[r²SCAN+rVV10 with HSE06 band edges] cristobalite-like GeSe2 (I-42d), I on Se's site, with the pure elements as reservoirs (remark: not checked against measurements): formation energy with Fermi level in mid gap = 1.01 eV, most stable charge with Fermi level in mid gap = 1 e
[ωB97M-V/SMD//B3LYP-D4] second transition state in the aqueous cleavage of the Si-O bond of SiF3-OSn(OH)3 (a cluster model of a silicate of Sn) by water (helped by H3PO4), 3 further explicit waters, etchant at 1 mol/L, associative path; at this point: H transfer: Si-O Wiberg bond order (bond to the leaving group) = 0.78, intrinsic atomic orbital charge on the central Si = 1.99 e, intrinsic atomic orbital charge on the leaving O = -1.04 e
[binary-encounter-Bethe (BEB) theory on G0W0 levels//ωB97X-D3(BJ)] gaseous Zr(OMe)4(CO), name: carbonyltetramethoxozirconium (remark: not checked against measurements): total electron-impact ionization cross section at 70 eV = 27.3 Å², total electron-impact ionization cross section at 100 eV = 27.2 Å², total electron-impact ionization cross section at 200 eV = 22.4 Å², total electron-impact ionization cross section at 500 eV = 13.6 Å², total electron-impact ionization cross section at 1000 eV = 8.32 Å²
[PBEsol on r²SCAN geometries] orthorhombic rhodium monosilicide (Pnma, orthorhombic), Co diffusing by the vacancy mechanism, on Si's site, paired with a vacancy of Si, axes b < a < c (remark: not checked against measurements; activation energies built on it missed their lab check): migration barrier (along [010]) = 0.55 eV, upper bound on the migration barrier (in all three dimensions) = 1.79 eV, top of the highest hop in which the guest moves (above the lowest guest-vacancy pair) = 0.28 eV
[HISS] monoclinic hafnium dioxide (P21/c, monoclinic), Lu–F defect pair (Lu_Hf–F_O), on the O site with 3 Hf neighbours at a mean 2.08 Å, net spin 0 μB at charge 0 and 1 μB at charge -1 (remark: depends on the cell's size; such values missed their lab check): vertical photoionization energy (electron release from charge -1) = 1.31 eV
[HSE06 on r²SCAN+rVV10 geometries] rock salt ZnO with S on 4.17% of the anion sites, stress-free, Zn48O46S2 cell (remark: this method missed its lab check): theoretical band gap (counting any defect levels) = 2.59 eV
[r²SCAN+rVV10] uncovered (111) face of rhodium, surface Rh atom (bonded to 9 Rh, and to Cl of the adsorbate; 0.1 Å above the adsorbate-free surface's top heavy atom; one of 7 alike) beside the adsorbed product of the step WCl4* → WCl3* + Cl* (earlier: WCl5 dissociates at its bond to Cl), coverage 1.01 per nm² (remark: the product may have lower forms): shortest bond length Rh-Rh = 2.64 Å, longest bond length Rh-Rh = 2.72 Å, bond length Rh-Cl (to the adsorbate) = 2.51 Å
[r2SCAN] amorphous In-Zn oxide (In:Zn = 1:2), O atom (bonded to 2 In and 1 Zn; 2.59 Å from the defect) at an O vacancy holding one H (charge -1; as H on metal; the missing O was bonded to 3 In and 1 Zn; nearest metals In at 2.2 Å, In at 2.2 Å, Zn at 2.3 Å, In at 2.3 Å and In at 3.1 Å) (remark: not checked against measurements; a learned potential made the glass; it may ionize in a larger cell; metals trap two of the electrons, and in HSE06 such forms are almost never as stable as charge +1; without the cell's charged background, about 0.2 eV higher per unit of positive charge; with the core hole its sign may differ): initial-state O 1s binding-energy shift (relative to its element's mean in the defect-free film) = -0.30 eV, initial-state O 1s binding-energy shift (relative to the same atom without the defect) = 0.16 eV
[r2SCAN] amorphous 3:1:2 indium-gallium-zinc oxide, O atom (bonded to 2 In, 1 Ga and 1 Zn; 3.07 Å from the defect) at an O vacancy with one H 2.1 Å away (charge -1; as H on metal; the missing O was bonded to 3 In; the metals nearest to the vacant site are In at 1.8 Å, In at 2.1 Å, In at 2.5 Å, In at 3.7 Å and In at 3.7 Å) (remark: not checked against measurements; a learned potential made the glass; the structure isn't a minimum in HSE06; it may ionize in a larger cell; metals trap two of the electrons, and in HSE06 such forms are almost never as stable as charge +1; without the cell's charged background, about 0.2 eV higher per unit of positive charge; with the core hole its sign may differ): initial-state O 1s binding-energy shift (relative to its element's mean in the defect-free film) = 0.01 eV, initial-state O 1s binding-energy shift (relative to the same atom without the defect) = -0.02 eV
[r²SCAN on HSE06 geometries] monoclinic zirconium oxide (P21/c, monoclinic), Cl–Ca defect pair (Cl_O–Ca_Zr), charge -2, spin 1/2, on the O site with 3 Zr at a mean 2.09 Å, about C1 symmetry, nucleus: O with 4 Zr at 2.12 to 2.37 Å, 2.13 Å from the atom with the most spin (remark: in a test radical the isotropic part was over 25% off the all-electron value): isotropic ¹⁷O hyperfine coupling a = -2.13 MHz, axial ¹⁷O hyperfine coupling b (A∥ = a + 2b) = -5.68 MHz
[r2SCAN] amorphous 1:1:2 indium-gallium-zinc oxide, O atom (bonded to 2 In and 2 Zn; 3.00 Å from the defect) at interstitial H (charge -1; as a hydroxyl; nearest metals Zn at 2.2 Å, In at 2.4 Å, Zn at 2.4 Å, Zn at 2.7 Å and Zn at 3.0 Å) (remark: not checked against measurements; a learned potential made the glass; it may ionize in a larger cell; metals trap two of the electrons, and in HSE06 such forms are almost never as stable as charge +1; without the cell's charged background, about 0.2 eV higher per unit of positive charge; with the core hole its sign may differ): initial-state O 1s binding-energy shift (relative to its element's mean in the defect-free film) = -0.08 eV, initial-state O 1s binding-energy shift (relative to the same atom without the defect) = -0.04 eV
[HSE06 ΔSCF on r²SCAN+rVV10 geometries] α-cristobalite SiO2(101) with 4.9 single silanols per nm², C atom (bonded to 3 H and C; one of 3 alike) of intact adsorbed Sc(MeCp)3, coverage 0.61 per nm² (remark: its lab check passed, but had no case like this; partly dissociated, with a bond stretched by over 18%): core-level C 1s binding energy (from the vacuum level of the adsorbate-free surface, calibrated to one measured line) = 290.11 eV
[r²SCAN with HSE06 band edges] zeta-niobia, Y-on-Nb substitution, in the growth that favours it most, with chemical potentials relative to the elements of -9.03 eV for Y and -7.36 eV for Nb (remark: not checked against measurements): formation energy with Fermi level at valence band top (charge 0) = 3.75 eV
[rev-vdW-DF2] otherwise hydrogen-terminated Si(110) surface, band of the Si-H stretch of SiH bonded to Ge and two Si (one mode per cell) beside the reacting site before the step AsH3(g) → AsH2* + H* (at two bonded surface atoms (bare Ge and bare Ge)), 1.3 nm² cell: harmonic wavenumber = 2048 cm-1
[transition-state theory on HSE06-D3(BJ)//r²SCAN+rVV10] (0001)-oriented α-Al2O3 with a hydroxylated surface, 15.3 bridge-bonded OH per nm², reaction O-AlMe2* + N2O → O-AlMe(OMe)* + N2 (oxidant's insertion; following O-H* + AlMe3 → O-AlMe2* + CH4; the grafted Al is bonded to one O and one OH of the surface), 1.37 nm² cell (remark: not checked against measurements): log10 of the rate of crossing the barrier in s⁻¹ (from the gas at 1 Torr, per free site, 100 °C) = -18.1, log10 of the rate of crossing the barrier in s⁻¹ (from the gas at 1 Torr, per free site, 200 °C) = -13.7, log10 of the rate of crossing the barrier in s⁻¹ (from the gas at 1 Torr, per free site, 300 °C) = -10.9, log10 of the rate of crossing the barrier in s⁻¹ (from the gas at 1 Torr, per free site, 400 °C) = -8.8, log10 of the rate constant of crossing the barrier in s⁻¹ (from the adsorbed state, 100 °C) = -12.9, log10 of the rate constant of crossing the barrier in s⁻¹ (from the adsorbed state, 200 °C) = -7.6
[TASK] interstitial H near the interface of amorphous Al2O3 on SnO(001), 5.3 Å into the SnO from interface 2, bonded to 1 O at charge +1, bonded to 2 Sn at charge -1 (remark: one site in one model; shallow levels aren't counted): stable charge with the Fermi level at the VBM of SnO = 1 e, stable charge with the Fermi level at the CBM of SnO = -1 e